Simulation summary

hexagonal AgAuCs$_2$Te$_2$ [P$\bar{6}$m2] / MACE-MPA-0 (machine-learned potential) / incompressibility: 23 GPa